formula; symmetry; system; method; remark; result; measured
Ru2TaSc (110) surface; Fm-3m, cubic; film thickness 11.1 Å; GGA-PBE; -; density of states at the Fermi level 0.750 states/eV per atom; -
InYN2 (110) surface; P4/mmm, tetragonal; film thickness 4.8 Å; GGA-PBEsol; doubtful: the k-mesh, or the interpolation on it, may be too coarse; density of states at the Fermi level 0.084 states/eV per atom; -
TiTaSi2; -; (010) slab, ~10 Å thick, indexed on the ordered crystal's axes; GGA-PBE; -; density of states at the Fermi level 0.501 states/eV per atom; -
PtMn3 (0001) surface; P63/mmc, hexagonal; film thickness 7.9 Å; GGA-PBE; doubtful; density of states at the Fermi level 0.522 states/eV per atom; -
fcc Fe; Fm-3m, cubic; -; GGA-PBEsol; not the ground state; "density of states at the Fermi level 1.587 states/eV per atom; average Fermi velocity 3.674 10⁵ m/s; spin polarization near E_F 3.75 %; largest local magnetic moment (spin contribution) 0.912 μ_B"; ordered moment 0.7 μB (γ (fcc), for Fe, approximate, metastable γ-Fe at low temperature)
CuCoV (010) surface; Imm2, orthorhombic; film thickness 14.0 Å; GGA-PBEsol; -; density of states at the Fermi level 1.014 states/eV per atom; -
CoB (100) surface; Pnma, orthorhombic; film thickness 10.2 Å; LDA; -; density of states at the Fermi level 0.427 states/eV per atom; -
TiSnS2Se2; Pm; sheet, 1 layer; r²SCAN+D3(BJ)-ATM; -; density of states at the Fermi level 0.215 states/eV per atom; -
PbMg (11-20) surface; R-3m, rhombohedral; film thickness 8.9 Å; LDA; -; density of states at the Fermi level 0.533 states/eV per atom; -
LuS (10-10) surface; P63/mmc, hexagonal; film thickness 9.4 Å; vdW-DF2; -; density of states at the Fermi level 0.625 states/eV per atom; -
B20 NiSi (001) surface; -; film thickness 11.2 Å; GGA-PBEsol; -; density of states at the Fermi level 0.320 states/eV per atom; -
Au4ZrLu (100) surface; C2/m, monoclinic; film thickness 8.9 Å; GGA-PBE; doubtful; density of states at the Fermi level 0.810 states/eV per atom; -
ReW2; Fmmm, orthorhombic; -; revPBE; -; "density of states at the Fermi level 0.739 states/eV per atom; average Fermi velocity 7.074 10⁵ m/s"; -
face-centered cubic Rh (111) surface; -; film thickness 8.7 Å; PBEsol+SOC; -; density of states at the Fermi level 1.409 states/eV per atom; -
InCd (010) surface; Cmmm, orthorhombic; film thickness 18.9 Å; GGA-PBE; doubtful; density of states at the Fermi level 0.434 states/eV per atom; -
VWS4; Pmmn, orthorhombic; 2D form, 1-layer slab; optB88-vdW; -; density of states at the Fermi level 0.459 states/eV per atom; -
MoWTe4; Pm, monoclinic; 2D form, 2-layer stack; SCAN; -; density of states at the Fermi level 0.152 states/eV per atom; -
B2 ScMg (110) surface; -; film thickness 7.6 Å; LDA; -; density of states at the Fermi level 1.301 states/eV per atom; -
Si2CGe (11-20) surface; R3m, rhombohedral; film thickness 5.0 Å; r²SCAN; doubtful: the cells may differ in a second way, such as a distortion that only some of them made, so their differences needn't come from the stated change; density of states at the Fermi level 0.313 states/eV per atom; -
NbTaSe8; P422, tetragonal; -; GGA-PBEsol; -; density of states at the Fermi level 0.257 states/eV per atom; -
SnPb2Hg; Cm, monoclinic; -; r²SCAN; -; "density of states at the Fermi level 0.483 states/eV per atom; average Fermi velocity 10.68 10⁵ m/s"; -
TiZrSe4; P2/m, monoclinic; -; PBE+D3(BJ); -; density of states at the Fermi level 0.208 states/eV per atom; -
Ni2CuI6; C2/m, monoclinic; -; GGA-PBE; not the ground state; "density of states at the Fermi level 0.732 states/eV per atom; spin polarization near E_F 58.35 %; largest local magnetic moment (spin contribution) 1.108 μ_B"; -
HfSeTe; P3m1, trigonal; -; GGA-PBE; -; "density of states at the Fermi level 0.216 states/eV per atom; average Fermi velocity 3.551 10⁵ m/s"; -
Ag2Ru (111) surface; Fm-3m, cubic; film thickness 14.4 Å; LDA; -; "density of states at the Fermi level 0.753 states/eV per atom; spin polarization near E_F -39.57 %; largest local magnetic moment (spin contribution) 1.568 μ_B"; -
NiPtGeSi (010) surface; Pmn21, orthorhombic; film thickness 10.8 Å; WC; -; density of states at the Fermi level 0.345 states/eV per atom; -
Ag; Fm-3m; (110) surface, 8.6 Å film; GGA-PBEsol; -; density of states at the Fermi level 0.347 states/eV per atom; -
δ-TiN (110) surface; -; film thickness 5.9 Å; GGA-PBE; -; density of states at the Fermi level 0.465 states/eV per atom; -
MnCoFe2 (110) surface; P4/mmm, tetragonal; film thickness 3.9 Å; GGA-PBE; -; "density of states at the Fermi level 1.395 states/eV per atom; spin polarization near E_F -32.23 %; largest local magnetic moment (spin contribution) 2.988 μ_B"; -
Co (111) surface; Fm-3m, cubic; film thickness 22.1 Å; GGA-PBEsol; -; "density of states at the Fermi level 1.123 states/eV per atom; spin polarization near E_F -72.82 %; largest local magnetic moment (spin contribution) 1.703 μ_B"; -
NiRuGe2 (100) surface; P21, monoclinic; film thickness 14.3 Å; GGA-PBE; -; density of states at the Fermi level 0.452 states/eV per atom; -
V2O2ClBr; Pmm2, orthorhombic; 2D form, 1-layer slab; PBE+D3(BJ); -; "density of states at the Fermi level 0.830 states/eV per atom; spin polarization near E_F 100 %; largest local magnetic moment (spin contribution) 1.906 μ_B"; -